[r²SCAN on HSE06 geometries] HfZrO4 (space group Pc), C on O's site next to Sr on Hf's site, polar orthorhombic phase, Hf and Zr in alternate (001) planes, charge -1, spin 1/2, on the O site with 2 Hf and 1 Zr at a mean 2.11 Å, about C1 symmetry, nucleus: Zr with 7 O at 2.05 to 2.30 Å, 3.55 Å from the atom with the most spin (remark: the isotropic part is numerically unsure by about 3 MHz; the isotropic part lacks core polarization; in a test radical the isotropic part was over 25% off the all-electron value): ⁹¹Zr Fermi contact term A_iso = -5.06 MHz
[r²SCAN+rVV10//rev-vdW-DF2] the reaction SiI2CH3* → SiICH3* + I* on Si-terminated HfSi(210) (axes b < c < a) (remark: not checked against measurements): reaction energy at infinite separation of the adsorbed species = -0.18 eV
[PBEsol ΔSCF on r²SCAN+rVV10 geometries] 4H-SiC(0001) surface functionalized with one OH at each top-layer Si site, surface O atom (bonded to H and Si, and to Zr of the adsorbate; donating an H bond to O; 0.1 Å above the adsorbate-free surface's top heavy atom) beside intact adsorbed Zr(NMe2)4, coverage 1.02 per nm² (remark: its lab check passed, but had no case like this; an idealized termination; at best metastable, as a reacted form is lower): O 1s binding energy (referenced to the vacuum level of the adsorbate-free surface, calibrated to one measured line) = 536.73 eV
[LAK with a full core hole on r²SCAN geometries] amorphous In-Ga mixed oxide with a molar In-to-Ga ratio of 1:2, O atom (neighbours Ga at 1.75 Å (which has 3 O), In at 2.15 Å (5 O), In at 2.26 Å (7 O); 2.79 Å from the defect) at an O vacancy (charge +2; the missing O was bonded to 2 Ga; nearest metals Ga at 2.2 Å, Ga at 2.7 Å, Ga at 2.9 Å, In at 3.4 Å and In at 3.5 Å), 1 eV broadening, energy scale calibrated to ZnO's measured peak (remark: not checked against measurements; a learned potential made the glass): σ_peak (O K-edge, peak 7 of 7) = 0.43 Mb
[HSE06] beta-silicon nitride, point defect Nb_Si, charge 0, spin 1/2, about Cs symmetry, nucleus: Nb with 5 N at 1.94 to 2.76 Å, part of the defect and with the most spin (remark: transition-metal guests' couplings missed their lab check; much of the isotropic part may be the PAW potential's error; the PAW potential put a test molecule's isotropic part far off; the orbital term is left out, and may be large): ⁹³Nb isotropic hyperfine coupling constant = -177 MHz
[HSE06 ΔSCF on r²SCAN+rVV10 geometries] hydroxylated monoclinic HfO2(-111), with 2.3 terminal OH and 2.3 bridging OH per nm², Si atom (bonded to 4 Br, and to 2 O of the surface) of intact adsorbed SiBr4, coverage 0.76 per nm² (remark: its lab check passed, but had no case like this; partly dissociated, with a bond stretched by over 18%; at best metastable, as a reacted form is lower): Si 2p3/2 binding energy (referenced to the vacuum level of the adsorbate-free surface, calibrated to one measured line) = 108.00 eV
[r2SCAN] theta-aluminum oxide (space group #12), Vac_Al–N_O, charge +4, at a 3-fold site of O, Cs symmetry (remark: the structure may be metastable in r2SCAN): average N–O bond length (3 bonds of the defect N, 100-site supercell, single k-point) = 1.251 Å, total spin magnetic moment = 0 Bohr magnetons
[RPBE//rev-vdW-DF2] formation of solid ZrSi₂ from ZrI₄(g), 2 SiHCl₃(g) and 4 H₂(g) with release of 6 HCl(g) and 4 HI(g) (remark: this method missed its lab check, putting depositions too far uphill): reaction energy without zero-point or thermal corrections = 7.45 eV, reaction free energy at 200 °C with each gas at 1 bar = 5.34 eV, reaction free energy at 300 °C with each gas at 1 bar = 4.93 eV, reaction free energy at 400 °C with each gas at 1 bar = 4.52 eV
[r2SCAN] cubic Co (cobalt) (space group #225), Mn-H pair (Mn on Co's site and interstitial H), 108-site supercell (remark: not checked against measurements; r2SCAN overstates cobalt's moment; only an order of magnitude, with no vibrational entropy): equilibrium log₁₀[c_pair/(c1 c2)] in dilute solution at 100 °C (c1 and c2 for unpaired atoms, all concentrations per host atom) = 2.2, equilibrium log₁₀[c_pair/(c1 c2)] in dilute solution at 400 °C (c1 and c2 for unpaired atoms, all concentrations per host atom) = 1.8
[harmonic transition-state theory on RPBE//rev-vdW-DF2] CHC(O)CHCC(a) → CHCCHCC(a) + O(a) on RuAl(110)-Al/Ru: log10 k_fwd (s⁻¹) at 200 °C = 6.4, log10 k_fwd (s⁻¹) at 300 °C = 7.6, log10 k_fwd (s⁻¹) at 400 °C = 8.5, 300 °C reverse rate constant per site at unit coverages, log10(k/s⁻¹) = -0.6
[HISS] Zn on Si's site near the interface of pseudomorphic Si0.75Ge0.25 on Si(001), 2.0 Å into the Si from interface 1, at a site bonded to 4 Si (remark: one site in one model; the same calculation in HSE06 missed its lab check): effective correlation energy U_eff at charge state -1 = 0.49 eV
[RPBE//rev-vdW-DF2] decomposition of CH₃CHCHC* to CH₃CCHC* and H* on the Sc/Si-terminated (010) surface of ScSi indexed with c < a < b: forward activation barrier from the adsorbed reactant = 0.96 eV
[ωB97X-D3(BJ)] gaseous IrCp(vtms)(CO)⁺, doublet, cation of: carbonyl(cyclopentadienyl)(vinyltrimethylsilane)iridium: zero-point vibrational energy = 6.848 eV
[r²SCAN on HSE06 geometries] diamond cubic silicon, Crᵢ–Ga_Si, charge +1, spin 2, about Cs symmetry, nucleus: Cr with 1 Ga at 2.46 Å and 9 Si at 2.52 to 2.82 Å, part of the defect and with the most spin (remark: not checked against measurements): ⁵³Cr quadrupole coupling constant = 11.4 MHz
[r²SCAN with a full core hole] amorphous In-Ga mixed oxide with a molar In-to-Ga ratio of 2:1, O atom (neighbours Ga at 1.86 Å (which has 4 O), In at 2.11 Å (5 O), In at 2.11 Å (6 O); 2.78 Å from the defect) at an O vacancy (charge +2; the missing O was bonded to 3 In and 1 Ga; nearest metals In at 2.4 Å, Ga at 2.5 Å, In at 2.5 Å, In at 2.6 Å and Ga at 3.3 Å), 1 eV broadening, energy scale calibrated to ZnO's measured peak (remark: such values missed their lab check; a learned potential made the glass; includes a lasting rearrangement of the glass): rising-edge energy at 0.25 Mb in the O K-edge absorption spectrum = 531.74 eV, O K-edge XAS centroid (528–548 eV) = 538.48 eV, position of the 1st of 4 absorption peaks at the O K edge = 533.8 eV, energy position of oxygen K-edge XANES peak 2 of 4 = 536.3 eV, O K-edge XAS peak energy E_peak (3rd of 4) = 538.5 eV, energy of the 4th of 4 peaks in the oxygen K-edge X-ray absorption spectrum = 542.0 eV
[r²SCAN on r²SCAN+rVV10 geometries] dried amorphous SiO2, with strained, exposed Si and 1.4 free OH per nm², surface Si atom (bonded to 4 O, and to O of the adsorbate; 1.5 Å below the adsorbate-free surface's top heavy atom) beside intact adsorbed O3, coverage 0.69 per nm² (remark: one small patch, and a learned potential made the glass; the surface is metastable, as it has a lower form): Bader effective charge of silicon in the ground state = 3.23 e
[PBE0-D3(BJ)//ωB97X-D3(BJ)] vapor-phase conversion of Pt(CH₂CHCH₂)₂ and N₂O to PtO(CH₂CHCH₂)₂ and N₂ via oxygen transfer (remark: the same calculation in ωB97M-V missed its lab check on activation energies; a far lower saddle may exist): 298 K activation enthalpy for the singlet channel measured from the separated-reactant asymptote = 212.9 kJ mol⁻¹
[r2SCAN] amorphous multicomponent oxide with In, Ga and Zn cations in a mole ratio of 1:4:1, Ga atom (bonded to 5 O; 2.42 Å from the defect) at interstitial H (charge +1; as a hydroxyl; nearest metals Ga at 2.4 Å, Ga at 2.4 Å, Ga at 2.8 Å, Zn at 2.9 Å and Ga at 3.0 Å) (remark: such values missed their lab check; a learned potential made the glass): nuclear quadrupole coupling constant C_Q of ⁷¹Ga = -17.3 MHz, η (EFG) = 0.77
[r2SCAN] amorphous In-Ga-Zn oxide (In:Ga:Zn = 2:3:1), Ga atom (bonded to 4 O at 1.79 to 1.95 Å), defect-free, quenched sample 8 (remark: such values missed their lab check; a learned potential made the glass): nuclear quadrupole coupling constant C_Q of ⁷¹Ga = -29.9 MHz, η (EFG) = 0.36
[HSE06 on r²SCAN geometries] InP (F-43m) with Sc on 6.25% of the In sites (1.2×10²¹ cm⁻³), periodic array of neutral dopants, at the undoped r2SCAN+rVV10 lattice, no spin-orbit coupling (remark: this method missed its lab check): calculated ΔEg on doping (host-like band edges) = 0.290 eV
[r2SCAN] amorphous Ga2O3, Ga atom (bonded to 5 O; 2.46 Å from the defect) at interstitial H (charge +1; as a hydroxyl; nearest metals Ga at 2.5 Å, Ga at 2.5 Å, Ga at 2.7 Å, Ga at 2.9 Å and Ga at 3.1 Å) (remark: such values missed their lab check; a learned potential made the glass): nuclear quadrupole coupling constant C_Q of ⁷¹Ga = 7.2 MHz, η (EFG) = 0.64
[B3LYP-D4/C-PCM] the intermediate in the aqueous cleavage of the Si-C bond of Si(OH)3-C2H5 (a cluster model of a low-k film, as made or after a plasma) by acid hydrolysis with H3O⁺, 3 further explicit waters, etchant at 1 mol/L, dissociative path; at this point: with the bond broken and nothing in its place: Si-C bond distance (bond to the leaving group) = 2.782 Å
[HSE06] monoclinic ZrO2 (space group P21/c), Ge on Zr's site next to Sc on Zr's site, charge 0, spin 1/2, about C1 symmetry, nucleus: Ge with 6 O at 1.86 to 2.02 Å, part of the defect, 1.86 Å from the atom with the most spin (remark: a lower, rearranged state exists; the isotropic part lacks core polarization): principal HFCC A(⁷³Ge), smallest in magnitude = 7.46 MHz, ⁷³Ge principal hyperfine coupling constant of intermediate magnitude = 7.57 MHz, ⁷³Ge A-tensor eigenvalue of largest magnitude = 8.22 MHz
[RPBE] oxygen monovacancy in the near-interface region of HfO₂/SiO₂ on (001) Si₀.₇₅Ge₀.₂₅ under Si-matched in-plane strain, 0.7 Å into the amorphous SiO2 from interface 1, the upper (001) face of Si0.75Ge0.25 against SiO2, total charge 0, reaction: Si-Si + HF → Si-F + H-Si (remark: one path at one site in one model; the products have a lower arrangement; not checked against measurements): reverse barrier = 2.47 eV, energy difference between final and initial states, E_f − Ei = -1.32 eV
[r²SCAN+rVV10] one Nb atom on a free-standing 1H-WS₂ sheet with an O impurity on one S site of the upper surface, where it lands from above: Bader charge of Nb = 1.28 e, Hirshfeld-partitioned spin magnetization on Nb = 1.67 Bohr magnetons, net spin moment = 3 Bohr magnetons, minimum Nb–O distance = 1.90 Å, minimum Nb–S distance = 2.48 Å, minimum Nb–W distance = 2.62 Å
[optB88-vdW//rev-vdW-DF2] reaction MoCp(CO)2(NO)(g) + 21/4 O2(g) → Mo(s) + 4 CO2(g) + 3 CO(g) + 1/2 N2(g) + 5/2 H2O(g) (remark: this method missed its lab check, putting depositions too far uphill): reaction energy without zero-point or thermal corrections = -20.31 eV, reaction free energy at 200 °C with each gas at 1 bar = -22.85 eV, reaction free energy at 300 °C with each gas at 1 bar = -23.36 eV, reaction free energy at 400 °C with each gas at 1 bar = -23.88 eV
[r2SCAN] O vacancy near the (11̄00)-oriented 4H-SiC/SiO₂ interface, 1.3 Å into the amorphous SiO2 from interface 1, at a site bonded to 2 Si (remark: one site in one model; shallow levels aren't counted): lowest-energy charge state throughout the 4H-SiC gap = 0.00 e
[optB88-vdW//rev-vdW-DF2] reaction Cu(P(CH3)3)(Cp)* → Cu(P(CH3)3)* + (Cp)* on Al-terminated θ-CuAl2(001) precovered with 3.3 (Cp) per nm², 1.83 nm² cell (remark: the same calculation in rev-vdW-DF2 missed its lab check on clean surfaces' barriers; the barrier may be far too high, as the path may not begin at the reactant's lowest pose; the surface itself rearranges; the layer rearranges into a higher form than its reference, and a lower one may exist; the search may have missed a lower arrangement of the layer; any barrier to entering the layer is left out): saddle-point energy with respect to the gaseous reactant = -0.63 eV
[optB88-vdW//rev-vdW-DF2] the reaction Rh(cod)(Cp)* → Rh(Cp)* + cod* on Rh(211), cod: 1,5-cyclooctadiene (remark: the same calculation in rev-vdW-DF2 missed its lab check; an adsorbate's ring lies on the surface, and has nearly left its metal; DFT didn't follow the whole path): forward activation barrier from the adsorbed reactant = 0.37 eV
[r2SCAN] zinc-blende ZnTe, Hᵢ–Vac_Zn, in its lowest form at each charge (remark: not checked against measurements): relaxation volume in charge state 0 = -6.7 Å³, (dE_f/dε_∥)_min over orientations, (001) biaxial strain, tension positive, q = 0 = -1 meV/%, maximum dE_f/dε over defect orientations for biaxial tensile strain in the (001) plane, charge state 0 = 29 meV/%, rate of change of the formation energy with uniaxial-stress tensile strain along [110], q = 0, lowest value over orientations = -11 meV/%, strain sensitivity of the defect formation energy under [110] uniaxial tensile stress, signed maximum over orientations (q = 0) = 27 meV/%
[r2SCAN] non-polar orthorhombic (Pbcn) HfO2 with Mg on 6.25% of the cation sites and Ta on 12.5% of the cation sites, stress-free, one quasi-random Hf26Ta4Mg2O64 cell (remark: not checked against measurements): total energy relative to the ferroelectric orthorhombic phase (Pca21) = -1.6 meV per formula unit
[r²SCAN+rVV10 with HSE06 band edges] triclinic Ge₄SeS₃ (space group #2), point defect F_S, an ordered alloy, on the 2i site with 3 Ge neighbours at a mean 2.44 Å (remark: this method missed its lab check on levels): ZPL position for electron capture by a center of charge 0 = 0.84 eV, lattice relaxation energy for electron capture by the 0 charge state = 0.22 eV, mean phonon energy ħω for electron capture at q = 0 = 22 meV, lower bound on the Huang–Rhys factor S for electron capture in charge state 0 = 9.7, classical barrier height Eb for radiationless electron capture at defect charge 0 = 0.45 eV, emission bandwidth at 300 K for electron capture by a center of charge 0 = 0.26 eV